## V3CrIn2C2 (P3m1)
r²SCAN results
logarithmic derivative of the magnetic moment with respect to volume: 3.50
hydrostatic bulk modulus: 138 GPa

## A15 Ta$_{3}$Au
r²SCAN results
logarithmic derivative of the magnetic moment with respect to volume: -4.10
hydrostatic bulk modulus: 213 GPa